DFT results

1. bare Mo(110) slab, bis(tert-butylimido)bis(dimethylamido)molybdenum adsorbed on a full inhibitor layer of acetic acid (bound by AcOH → C2H3O* + O* + ½ H2; 3.9 per nm²), less one molecule per cell,, A = 1.54 nm² per cell: transition-state theory on r2SCAN+rVV10 (remark: not checked against measurements; with estimated vibrations) Arrhenius parameter E_a of molecular desorption at 250 °C 1.18 eV, lg(A/s⁻¹) for desorption of the undissociated molecule, T = 250 °C 19.7, log10 of the rate constant for non-dissociative desorption in s⁻¹ at 150 °C 5.7, log10 of the rate constant for non-dissociative desorption in s⁻¹ at 250 °C 8.4, log10 of the rate constant for non-dissociative desorption in s⁻¹ at 350 °C 10.2
2. interstitial H in amorphous Ga-Zn oxide (Ga:Zn = 1:5), 150-atom sample no. 4, Fermi level at the conduction band minimum, against ½H2: HISS (remark: a learned potential made the glass; not checked against measurements) minimum formation energy among the sites for charge +1 -0.41 eV, defect formation energy at the lowest-energy site (q = -1, only the hydride counted for q = -1) -0.22 eV
3. the gas-phase ion-pair formation e⁻ + GeH2(OH)2 → GeH(OH)2⁺ + H⁻ + e⁻: r2SCAN-D4//ωB97X-D3(BJ) (remark: not checked against measurements) 0 K thermochemical threshold energy 10.23 eV
4. Σ7 (21-30) twin boundary in WC-type WC: RPBE (remark: not checked against measurements) GB energy 2.936 J m-2